Within r2SCAN+U, FeGaF₆(101̄4) (#148) (terminated by 2 F, with FeGaF₂ beneath) is found to have a surface energy σ of 0.87 J/m2.

Ca₆Cu₂Sn₇(100) (#12) (Ca-terminated, with Sn beneath) was studied in r2SCAN, where its electron work function equals 2.25 eV.

Within r2SCAN, a random alloy of Ti0.733Zr0.267C (Fm-3m) is found to have an average titanium–carbon nearest-neighbour (NN) separation of 2.20 Å and an average zirconium–carbon nearest-neighbour (NN) separation of 2.27 Å.

Within r2SCAN, a randomly substituted solid solution of Zr₃Si₀.₅As₀.₅ (#86) is found to have a mixing energy per atom (ΔE_mix) of -5.8 meV per atom, an alloy interaction parameter of -0.093 eV per shared site, a ρ of 6.52 g/cm3 and a (V − V_Vegard)/V_Vegard of 0.0 %.

A V(Hg)⁰ center in HgSbAs (#160) (Hg-rich regime) was studied in r2SCAN+rVV10, where its unrelaxed defect formation energy equals 0.20 eV.

Within r2SCAN+U+rVV10, InCrBr6 (C2) is found to have an E_f of -0.99 eV per atom.

Within r2SCAN with HSE06 band edges, S vacancy in LaGaOS2 (Pbcm) (site 4d at 0.34 0.51 0.25) (remark: further charges may be stable) is found to have an emission linewidth at 300 K for electron capture by the +1 charge state of 0.52 eV.

Within PBE0, Mg on Al's site next to a vacancy of Al in alpha-Al2O3 (R-3c) (remark: Mg_Al–v_Al(+2) can rearrange into a lower defect; the host may rearrange around Mg_Al–v_Al(+2); Mg_Al–v_Al(+1) can rearrange into a lower defect; the host may rearrange around Mg_Al–v_Al(+1); Mg_Al–v_Al can rearrange into a lower defect) is found to have a transition level ε(2+/+) measured from the VBM of 0.90 eV.

LaH₂I (#164) was studied in r2SCAN+rVV10, where its exfoliation energy equals 14.6 meV Å⁻², its layer exfoliation energy (ΔE_exf) equals 27 meV per atom and its ionisation energy I of the free-standing layer equals 6.35 eV.

Within r2SCAN+rVV10 with HSE06 band edges, In on Cd's site in Cd3ZnTe4 (I-42m) (site 4d at 0 0.5 0.25) is found to have a transition level ε(+/0) measured from the VBM of 1.70 eV and a donor ionization energy (+/0) of 0.01 eV.

Within r2SCAN, MoSi2-type Ti₂Zn(101) (terminated by half a layer of Zn, with Ti beneath) is found to have a shift of the outer Zn atoms toward the vacuum, relative to the slab midplane of -0.03 Å.

Within HSE06, a V(Ag) center in Ag₂Ti₄O₉ (#12) (crystallographic site 4i, (x, y, z) = (0.02, 0, 0.38)) (remark: further charges may be stable) is found to have an acceptor ionization energy (0/-) of 0.48 eV and a transition level ε(0/-) measured down from the CBM of 2.69 eV.

Within PBE0, the (Fᵢ–Mg(Zn)) defect complex in indium gallium zinc oxide (InGaZnO₄) (#10) (alloy with ordered site occupancy) (remark: Mg_Zn–F_i can rearrange into a lower defect; F_i can rearrange into a lower defect) is found to have an association energy for Mg(Zn)⁰ + Fᵢ²⁺ -> (Mg(Zn)–Fᵢ)²⁺ (energy released on pairing) of 0.29 eV, an association energy for Mg(Zn)⁰ + Fᵢ⁰ -> (Mg(Zn)–Fᵢ)⁰ (energy released on pairing) of 0.31 eV and an association energy for Mg(Zn)⁰ + Fᵢ⁻ -> (Mg(Zn)–Fᵢ)⁻ (energy released on pairing) of 0.32 eV.

Within r2SCAN, BaPtGa₂(100) (#63) (BaPtGa₂-terminated, with BaPtGa₂ beneath) is found to have a directionally averaged tensile surface stress of 0.6 N/m.

Within HSE06, Ba vacancy in BaSe2 (C2/c) (remark: further charges may be stable) is found to have a transition level ε(2+/+) measured from the VBM of 0.24 eV, a transition level ε(2+/+) measured down from the CBM of 1.40 eV, a transition level ε(+/-) measured from the VBM of 0.62 eV, a transition level ε(+/-) measured down from the CBM of 1.02 eV, a transition level ε(-/2-) measured from the VBM of 0.81 eV and a transition level ε(-/2-) measured down from the CBM of 0.83 eV.

A Nb(Mo) center in double perovskite Sr₂ZnMoO₆ (#87) was studied in r2SCAN with HSE06 band edges, where its transition level ε(+/-) measured from the VBM equals 0.83 eV and its transition level ε(+/-) measured down from the CBM equals 2.81 eV.

Within r2SCAN+rVV10, a neutral Nb vacancy in 2H-NbS2 (P63/mmc) (Nb-rich) is found to have a formation energy E_f of 6.00 eV.

Within HSE06, the (011̄) surface of rhodonite (manganese(II) metasilicate) (#2) (terminated by half a layer of O, with Mn (out of MnO), O (out of MnO), half a layer of O and Si beneath, from the bulk band edges) is found to have an electron affinity (EA) of 2.68 eV.

Within r2SCAN, Cu₂HgSnSe₂S₂(001) (#5) (terminated by half a layer of Hg, with Se beneath) is found to have a shift of the outer Hg atoms toward the vacuum, relative to the slab midplane of -1.02 Å.

A La(Pb) center in altaite (lead monotelluride) was studied in DD-RSH-CAM (remark: further charges may be stable), where its transition level ε(+/0) measured from the VBM equals 0.93 eV and its donor ionization energy (+/0) equals 0.00 eV.

A V(Sr) center in SrCuSeF (#129) (at the defect's most favorable μ limit) was studied in r2SCAN with HSE06 band edges (remark: further charges may be stable), where its energy of formation for net charge -2 with the electron chemical potential at the VBM equals 2.47 eV.

A Hᵢ center in Cu₂AlBS₄ (#82) was studied in r2SCAN with HSE06 band edges, where its zero-phonon energy for electron capture at a centre of charge +1 equals 1.70 eV and its reorganisation energy λ for electron capture by a centre of charge +1 equals 1.64 eV.

Within r2SCAN with HSE06 band edges, a V(Bi) center in Aurivillius-phase Bi₂W₂O₉ (#60) (remark: further charges may be stable) is found to have a no. of unpaired e⁻ (charge +2) of 1, a no. of unpaired e⁻ (charge +1) of 2 and a no. of unpaired e⁻ (charge -3) of 0.00.

N vacancy in α-Si3N4 (P31c) (site 2a at 0 0 0.29) was studied in HSE06, where its E_ZPL (hole capture, initial charge -1) equals 3.13 eV, its lattice reorganization energy λ (h⁺ capture, initial q = -1) equals 1.01 eV, its average phonon energy ⟨ħω⟩ for hole trapping at a defect of charge -1 equals 79 meV, its lower bound to the Huang-Rhys S factor for hole capture at a centre in charge state -1 equals 12.8, its classical barrier for nonradiative hole capture in charge state -1 equals 1.13 eV and its emission maximum assuming radiative hole capture by a center of charge -1 equals 2.13 eV.